- cubic NaPuCl₆ (Fm3̄m, #225): r2SCAN+rVV10 energy above the convex hull 140 meV per atom, E_coh 3.36 eV atom⁻¹, ρ_calc 2.73 g/cc, energy of formation including the spin-orbit interaction -1.817 eV atom⁻¹